First-principles data

r2SCAN meta-GGA predicts that tetragonal Ca₂Pd₄AlGe₃ (calcium palladium aluminum germanide) in P4̄m2 has a spectral width of the indefinite-permittivity range of 0.00 eV and a mean ε2 over 800–2500 nm (interband only, no Drude term) of 39. r2SCAN meta-GGA gives monoclinic Ti₂V₄As₃N₃ in C2/c a shortest V–N bond length of 2.07 angstrom, a shortest Ti–N bond length of 2.10 angstrom and a shortest V–As bond length of 2.56 angstrom.